DFT results

NaLiMnTe2 (P3m1) by r2SCAN+rVV10 -> manganese 3d occupation number per atom 5.4, DOS-weighted average of E − E_VBM over occupied Mn 3d states -3.07 eV, tellurium 5s occupation number per atom 1.8, DOS-weighted average of E − E_VBM over occupied Te 5s states -10.41 eV, tellurium 5p occupation number per atom 5.2, DOS-weighted average of E − E_VBM over occupied Te 5p states -1.88 eV
BaSrCuGeSi2 (Fmmm) by DFT (r2SCAN) -> barium 5p occupation number per atom 6.0, occupied Ba 5p band centre relative to E_F -13.36 eV, copper 3d occupation number per atom 9.8, occupied Cu 3d band centre relative to E_F -3.18 eV, germanium 4s occupation number per atom 1.5, occupied Ge 4s band centre relative to E_F -8.63 eV
V2Te3Se (Pm) by r2SCAN+rVV10 -> selenium 4p occupation number per atom 4.5, occupied Se 4p band centre relative to E_F -3.38 eV
TiTe (titanium(II) telluride) (P6_3/mmc) by DFT (r2SCAN) -> titanium 3d occupation number per atom 3.0, occupied Ti 3d band centre relative to E_F -1.52 eV, tellurium 5s occupation number per atom 1.7, occupied Te 5s band centre relative to E_F -12.27 eV, tellurium 5p occupation number per atom 4.6, occupied Te 5p band centre relative to E_F -4.00 eV
Li2LaAlO4 (I-42m) by DFT (r2SCAN) -> lanthanum 5d occupation number per atom 1.2, DOS-weighted average of E − E_VBM over occupied La 5d states -2.10 eV, lanthanum 4f occupation number per atom 0.2, DOS-weighted average of E − E_VBM over occupied La 4f states -1.32 eV, aluminum 3p occupation number per atom 0.7, DOS-weighted average of E − E_VBM over occupied Al 3p states -2.57 eV
MgCd2MnTe4 (Pmm2) by r2SCAN+rVV10 -> tellurium 5p occupation number per atom 5.1, DOS-weighted average of E − E_VBM over occupied Te 5p states -1.88 eV
HgSn2I4 (R-3m) by r2SCAN+rVV10 -> mercury 5d occupation number per atom 10, DOS-weighted average of E − E_VBM over occupied Hg 5d states -4.79 eV, tin 5s occupation number per atom 2.0, DOS-weighted average of E − E_VBM over occupied Sn 5s states -5.76 eV, tin 5p occupation number per atom 1.7, iodine 5p occupation number per atom 5.2
La2Mg3Rh2 (C2/m) by DFT (r2SCAN) -> lanthanum 5d occupation number per atom 2.5, occupied La 5d band centre relative to E_F -1.93 eV, lanthanum 4f occupation number per atom 0.2, occupied La 4f band centre relative to E_F -1.61 eV, rhodium 4d occupation number per atom 8.6, occupied Rh 4d band centre relative to E_F -2.21 eV
KUSiO5 (C2/c) by r2SCAN+U -> potassium 3p occupation number per atom 6.0, DOS-weighted average of E − E_VBM over occupied K 3p states -11.78 eV, uranium 6d occupation number per atom 1.6, DOS-weighted average of E − E_VBM over occupied U 6d states -3.96 eV, uranium 5f occupation number per atom 2.5, DOS-weighted average of E − E_VBM over occupied U 5f states -1.52 eV
Pd9AuSb2 (P4/mmm) by DFT (r2SCAN) -> antimony 5p occupation number per atom 3.0, occupied Sb 5p band centre relative to E_F -4.81 eV
LaNiIn3 (I4mm) by DFT (r2SCAN) -> indium 5s occupation number per atom 1.1, occupied In 5s band centre relative to E_F -5.50 eV, indium 5p occupation number per atom 2.1, occupied In 5p band centre relative to E_F -2.63 eV
La2IrBr (R-3m) by r2SCAN+rVV10 -> lanthanum 5d occupation number per atom 2.0, occupied La 5d band centre relative to E_F -2.59 eV, lanthanum 4f occupation number per atom 0.2, occupied La 4f band centre relative to E_F -2.60 eV, iridium 5d occupation number per atom 8.0, occupied Ir 5d band centre relative to E_F -2.86 eV